Computed values

1. tetragonal HfZr₂Zn₃ (space group P4/mmm, No. 123): PET-OMat-S (machine-learned potential) GH 39.56 GPa, polycrystalline Young's modulus (Hill) 105.7 GPa, single-crystal elastic constant C11 130.3 GPa, single-crystal elastic constant C12 96.62 GPa, single-crystal elastic constant C13 96.27 GPa, single-crystal elastic constant C33 131.1 GPa
2. hexagonal SrGa₂ (space group P6/mmm, No. 191): OFR2 formation energy from the elements -0.6 eV per atom
3. tetragonal Rb₂MgSiO₄ (space group I-42m, No. 121): MACE-MPA-0 (machine-learned potential) (remark: without LO-TO splitting) highest-frequency Γ mode without LO–TO splitting 825 cm⁻¹
4. rhombohedral SrGe₂ (space group R-3m, No. 166): r2SCAN meta-GGA electronic DOS in a window of about ±0.2 eV centered on the Fermi energy 0.139 states/eV per atom, direction-averaged ωp 1.667 eV, unscreened plasma frequency along c 2.093 eV, ρ0λ averaged over transport directions 87.75 10⁻¹⁶ Ω m², ρλ figure of merit for basal-plane transport 104.1 10⁻¹⁶ Ω m², out-of-plane (c-axis) ρλ product 66.82 10⁻¹⁶ Ω m²